rev-vdW-DF2 gives CH3C(CH2)CH2 adsorbed on N/Ti-terminated TiN(100) a d(C_ads–Ti_surf), shortest of 2.40 Å and a longest intra-adsorbate C-C bond length of 1.51 Å.